- tetragonal La<sub>2</sub>SrO<sub>2</sub>F<sub>4</sub> [I4/mmm, #139]: DFT (PBEsol) (remark: doubtful: the cell is unstable against strain in DFT) second-order elastic constant C<sub>11</sub> 167.1 GPa, second-order elastic constant C<sub>12</sub> 37.26 GPa, second-order elastic constant C<sub>13</sub> 87.06 GPa, second-order elastic constant C<sub>33</sub> 218.1 GPa, second-order elastic constant C<sub>44</sub> -89.70 GPa
- Ag3AuTeSe [R3]: PET-MAD-S 1.6 (machine-learned potential) second-order elastic constant C<sub>11</sub> 46.61 GPa, second-order elastic constant C<sub>12</sub> 36.27 GPa, second-order elastic constant C<sub>13</sub> 27.02 GPa, second-order elastic constant C<sub>33</sub> 118.3 GPa, second-order elastic constant C<sub>44</sub> 1.77 GPa
- cubic In<sub>3</sub>Ca [Fm-3m, #225]: PET-OMAD-S (machine-learned potential) second-order elastic constant C<sub>11</sub> 30.64 GPa, second-order elastic constant C<sub>12</sub> 40.93 GPa, second-order elastic constant C<sub>44</sub> 7.00 GPa
- tetragonal Sc<sub>2</sub>LaO<sub>4</sub>I [P4/mmm, #123]: HSE06 hybrid DFT (remark: doubtful: the cell is unstable against strain in DFT) second-order elastic constant C<sub>11</sub> 201.8 GPa, second-order elastic constant C<sub>12</sub> 70.74 GPa, second-order elastic constant C<sub>13</sub> 18.89 GPa, second-order elastic constant C<sub>33</sub> 89.06 GPa, second-order elastic constant C<sub>44</sub> -12.68 GPa